Calculated properties

Cu$_6$Mn$_9$O$_{20}$ in P$\bar{1}$ by r2SCAN+U → cell volume per atom 10.4 Å3/atom
yttrium borate in Cmcm by HSE06, with r2SCAN's spin-orbit correction → calculated photodiode band gap 7.08 eV
GeSi$_7$ in R$\bar{3}$m by r2SCAN, of the electrons alone, at long wavelengths → birefringence δ 0.009, optical refractive index 3.469
Tl$_2$Cu$_2$ZrTe$_4$ in C2/m by r2SCAN+rVV10 → volumetric mass density 7.67 g/cm3, formation energy with respect to competing phases 13 meV/atom, crystal binding energy relative to isolated atoms 3.73 eV atom⁻¹
Tl$_2$Hg$_3$S$_4$ in C2/c by r2SCAN+rVV10 → E$_f$ -0.32 eV atom⁻¹
Sr$_2$MnGaO$_5$ in Ima2 by r2SCAN meta-GGA → calculated energy gap 1.18 eV
CaBi$_2$ in C2/m by r2SCAN+rVV10, for the best-conducting or the mean polarisation → lowest plasmon energy for the electric field along the most conductive direction or averaged over directions 13.31 eV
Pt$_3$SnBi$_2$ in Cmcm by r2SCAN meta-GGA → compression modulus 123 GPa